r2SCAN+rVV10//rev-vdW-DF2 run on O-precovered Rh(111) (9.9 × 10¹⁴ O cm⁻²): O2* → 2 O*, slab area 1.01 × 10⁻¹⁴ cm² per cell (remark: the same calculation in rev-vdW-DF2 missed its lab check on clean surfaces' barriers; the layer rearranges into a higher form than its reference, and a lower one may exist; the search may have missed a lower arrangement of the layer; the slab's lower magnetic state isn't used) finished: reverse reaction barrier with respect to separately adsorbed products = 2.76 eV